{"formula": "Sn for Ge in plane 2 (site 4, with 1 Ti, 3 Ge and 1 Si as neighbours) at a contact of amorphous Ti0.33(Si,Ge)0.67 on Si0.5Ge0.5, sample 4", "xc": "PET-MAD (a learned potential, unrelaxed)", "segregation energy with respect to a bulk site [eV]": -0.021}
{"formula": "S for Si in plane 2 (site 1, with 1 Ti and 4 Si as neighbours) at a contact of amorphous Ti0.50Si0.50 on Si, sample 11", "xc": "r²SCAN (VASP, relaxed)", "segregation energy with respect to a bulk site [eV]": -1.36, "n-SBH change [eV]": -0.102, "excess volume introduced by the dopant [Å³]": 6.16}